{"compound": "copper indium bromide (CuInBr₄)", "space_group": "I4̄, tetragonal", "method": "DFT (PBEsol)", "remark": "doubtful", "average electronic part of the relative permittivity": 4.434, "static refractive index n(0) averaged over directions": 2.106}
{"compound": "AsSeI", "space_group": "P21/m", "method": "r²SCAN+D3(BJ)", "me* [mₑ]": 0.23}
{"compound": "Ta-Nb compound Ta₆Nb", "space_group": "R3̄, rhombohedral", "method": "DFT (PBEsol)", "K0 [GPa]": 205}
{"compound": "AuRhF4", "space_group": "Cmmm", "method": "r²SCAN+D3(BJ)-ATM", "me* [mₑ]": 0.73}
{"compound": "potassium beryllium antimonide (KBeSb)", "space_group": "P6₃/mmc, hexagonal", "method": "DFT (PBEsol)", "K0 [GPa]": 34}
{"compound": "potassium lanthanum fluoride", "space_group": "P4/mmm, tetragonal", "method": "PET-MAD-S 1.6 (machine-learned potential)", "ΔEf [eV atom⁻¹]": -4.0}
{"compound": "MgLa₂SiO₆", "space_group": "C2/m, monoclinic", "method": "HSE06+BSE", "refractive index at 589 nm including excitonic effects": 2.146}
{"compound": "scandium copper gold carbide (Sc₂CuAuC)", "space_group": "P4/mmm, tetragonal", "system": "pressure: 4 GPa", "method": "hybrid DFT (HSE06)", "lowest optical phonon frequency at Γ (imaginary shown as negative) [cm-1]": 70.36}
{"compound": "Pd-Au-Co-Sn compound PdAuCoSn₂", "space_group": "P3m1, trigonal", "method": "hybrid DFT (HSE06)", "lowest optical phonon frequency at Γ (imaginary shown as negative) [cm-1]": 84.10}
{"compound": "HfNb₃C₂P₂", "space_group": "P3m1, trigonal", "method": "BEEF-vdW", "remark": "doubtful: it includes the strain energy of another functional's geometry", "ΔEf [eV atom⁻¹]": -0.9}
{"compound": "yttrium nickel germanide (YNi₂Ge₂)", "space_group": "I4/mmm, tetragonal", "method": "DFT (PBEsol)", "room-temperature resistivity [μΩ-cm]": 23}
{"compound": "aluminum germanide (Al₈Ge)", "space_group": "I4/mmm, tetragonal", "method": "DFT-LDA", "average DOS within approximately ±0.2 eV of the Fermi level [states/eV per atom]": 0.403}
{"compound": "antifluorite lithium oxide", "system": "+4.5% shear deformation between [001] and [110]", "method": "DFT (PBEsol)", "static dielectric constant": 8, "experiment": "unstrained Li2O (Fm-3m): static permittivity 8.1 (single crystal, 298 K)"}
{"compound": "Tl₂AsF₅", "space_group": "I4mm, tetragonal", "method": "G0W0+BSE", "Eb (lowest direct exciton) [eV]": 1.027, "lowest dipole-allowed exciton energy [eV]": 4.870, "refractive index at 589 nm including excitonic effects": 1.801}
{"compound": "cadmium manganese sulfide (Cd₂MnS₃)", "space_group": "P6₃mc, hexagonal", "system": "cell parameters taken from Cd₂ZnS₃", "method": "DFT (PBEsol)", "remark": "without LO-TO splitting", "ω_max(Γ) [cm-1]": 335}
{"compound": "Mg-Zr-Rh-Al compound MgZrRhAl", "space_group": "F4̄3m, cubic", "method": "PET-OMat-S (machine-learned potential)", "remark": "without LO-TO splitting", "ω_max(Γ) [cm-1]": 320}